Simulation summary

When an O atom (bonded to 4 In; 3.00 Å from the defect) at interstitial H (charge +1; as a hydroxyl; nearest metals In at 2.6 Å, Zn at 2.6 Å, In at 2.6 Å, In at 2.7 Å and In at 3.2 Å) in indium zinc oxide (amorphous, 1 In per 1 Zn) is calculated with LAK on r²SCAN geometries (remark: such values missed their lab check; a learned potential made the glass), the nuclear quadrupole coupling constant C_Q of ¹⁷O is 1.34 MHz.
When rock-salt CaO with 4 Be for Ca in 16 formula units (one quasi-random cell, stress-free, space group P1) is calculated with r²SCAN+rVV10 (remark: not checked against measurements), the VBM O fraction is 0.94, the VBM Ca fraction is 0.06, the Ca weight at the conduction band minimum (CBM) is 0.63, the O weight at the conduction band minimum (CBM) is 0.27 and the Be weight at the conduction band minimum (CBM) is 0.10.